formula, space group, method, result
ZrMoFe4, F-43m, r²SCAN, magnetic moment on the zirconium atom -0.32 μ_B; magnetic moment on the molybdenum atom 0.40 μ_B; magnetic moment on the iron atom 2.61 μ_B
Rb2MoF6, P-3m1, r2SCAN+U, magnetic moment on the molybdenum atom 1.11 μ_B; magnetic moment on the fluorine atom 0.03 μ_B
Mg2ZrFeRh4, P4/mmm, r²SCAN, magnetic moment on the zirconium atom -0.12 μ_B; magnetic moment on the iron atom 3.48 μ_B; magnetic moment on the rhodium atom 0.35 μ_B
Ti2MnCoRh2Al2, P-4m2, r²SCAN, magnetic moment on the titanium atom -0.17 μ_B; magnetic moment on the manganese atom 3.37 μ_B; magnetic moment on the cobalt atom -1.53 μ_B
NaV2Br8, C2/m, r2SCAN+U+rVV10, magnetic moment on the vanadium atom 1.48 μ_B
NbFeIrPt, I-4m2, r²SCAN, magnetic moment on the niobium atom -0.24 μ_B; magnetic moment on the iron atom 2.99 μ_B; magnetic moment on the iridium atom 0.21 μ_B; magnetic moment on the platinum atom 0.07 μ_B
TlPuBr4, C2/m, r2SCAN+rVV10, magnetic moment on the plutonium atom 4.80 μ_B
RbNiCr2O8, P-3, r2SCAN+U, magnetic moment on the nickel atom 1.04 μ_B; magnetic moment on the chromium atom 0.06 μ_B